GeBiSbTe4 [R3m] was studied in rVV10, where its E_f equals -0.1 eV atom⁻¹. Within GGA-PBE, TaMoN2 [P3m1] (remark: doubtful: it includes the strain energy of another functional's geometry) is found to have an E_f of -0.6 eV atom⁻¹. An ultrathin sheet of ScSbSe2Te [R3m] (1 layer) was studied in PBE+D3(BJ), where its E_f equals -0.7 eV atom⁻¹. Within LDA, InScO3 [R3c] (remark: doubtful: it includes the strain energy of another functional's geometry) is found to have an E_f of -2.9 eV atom⁻¹.